| Crystal | Symmetry | Case | Method | Remark | Result | lab value |
|---|---|---|---|---|---|---|
| D019 trititanium aluminide | - | - | PBEsol | - | enthalpy of formation -0.3 eV/atom | formation enthalpy -101.2 kJ/mol (from fcc Al and alpha-Ti) |
| AlY2Si2 | Immm, orthorhombic | - | LDA | - | mean density of states in a window of roughly ±0.4 eV centred on EF 0.439 states/eV per atom | - |
| AuSr2C | Cmcm, orthorhombic | - | PBEsol | - | enthalpy of formation 0.2 eV/atom | - |
| beta-cobalt | - | - | WC | - | net magnetization 1.6 μ_B/atom | saturation moment per atom 1.74 μB (fcc, saturation magnetization) |
| NiCoSi4 (100) | P4/nmm, tetragonal | film thickness 5.6 Å | LDA | - | specific surface energy 2.0 J m⁻² | - |
| In5As3Sb2 (100) | Imm2, orthorhombic | film thickness 9.0 Å | LDA | - | ionization potential 4.9 eV | - |
| CsLiCrO4 | F-43m | (110) surface, 8.7 Å film | PBE0 | doubtful | ionization potential 7.8 eV | - |
| IrRhO4 (010) | Cmmm, orthorhombic | film thickness 6.4 Å | PBE | - | specific surface energy 1.1 J m⁻² | - |
| VNb | - | slab model of the (010) surface, film thickness ~14 Å, {110}-oriented with respect to the parent cubic axes, Ti in place of the outermost V | PBE | - | mean density of states in a window of roughly ±0.2 eV centred on EF 1.553 states/eV per atom | - |
| AgPdRb2F6 (100) | I4/mmm, tetragonal | film thickness 12.2 Å | PBEsol | - | mean density of states in a window of roughly ±0.2 eV centred on EF 0.332 states/eV per atom | - |
| Cu3AgO2 | R-3m | - | PBE+U | doubtful: it relaxed to a cell whose proportions differ from the given one's by over 8% | electron effective mass 3.89 m_0 | - |
| Ga3Te2Se | C2/m, monoclinic | two-dimensional crystal, number of layers: 1 | PBE+D3(BJ) | - | cleaving energy 0.3 J m⁻² | - |
| PtAg3 | Pm-3m | (111) surface, 9.3 Å film | PBE | - | mean density of states in a window of roughly ±0.2 eV centred on EF 0.274 states/eV per atom | - |
| SnSiO4 (100) | I-4, tetragonal | film thickness 5.3 Å | r2SCAN+D3(BJ) | - | E_vac − E_CBM 5.1 eV | - |
| Ni4MnCu3 | I4/mmm | Pd substituting for Cu (next to 4 Cu and 8 Ni), 8.33% Pd | PBE | - | a 5.145 Å; unit-cell edge length c 7.047 Å; mean distance between the dopant and its 12 nearest neighbours 2.579 Å; relative variation of the volume per atom 1.151 % | - |
| SnGe2N4 (010) | P2_1/m, monoclinic | film thickness 8.0 Å | PBEsol+D3(BJ) | - | ionization potential 5.8 eV | - |
| Hf2PbSrO6 (100) | I-42m, tetragonal | film thickness 11.4 Å | WC | - | computed band gap 2.9 eV | - |
| Rh3LaB | Pm-3m, cubic | - | LAK | doubtful | mean density of states in a window of roughly ±0.4 eV centred on EF 0.543 states/eV per atom | - |
| Cu3BrI2 | Imm2, orthorhombic | - | PBE | - | a 4.233 Å; b 12.67 Å; unit-cell edge length c 5.938 Å; calculated density 5.466 g/cm^3; mean nearest-neighbour distance 2.551 Å; shortest interatomic distance 2.517 Å | - |
| PdPtFe2 | I4/mmm, tetragonal | - | PBE | - | computed band gap 0.0 eV | - |
| AlGa2As3 | Cmc2_1, orthorhombic | - | r2SCAN | - | a 3.999 Å; b 20.76 Å; unit-cell edge length c 6.589 Å; calculated density 4.750 g/cm^3; mean nearest-neighbour distance 2.451 Å; shortest interatomic distance 2.449 Å | - |
| PtRb2S2 | Immm, orthorhombic | neutral Va_Pt, 35-atom simulation cell | PBE | - | maximum local spin moment 0.191 μ_B | - |
| silicon carbide (SiC) | R-3m, rhombohedral | As_Si, on 1 of 14 sublattice sites | LDA | - | computed highest occupied to lowest unoccupied eigenvalue gap 0.000 eV | - |
| CuPN2 (110) | I-42d, tetragonal | film thickness 4.6 Å | PBE+D4 | - | computed lowest direct bandgap 1.378 eV | - |